Compound; Space group; Theory; Atomic volume [A^3/atom]
Sc₃ZrCu₂; P4/mmm, tetragonal; SG4; 18.7